Within RPBE+SOC, SrPt2As2 (P4/nmm) (+1.5% uniaxial strain along [100]) (remark: doubtful: the k-mesh, or the interpolation on it, may be too coarse) is found to have a DOS within ~0.2 eV of EF of 0.565 states/eV per atom.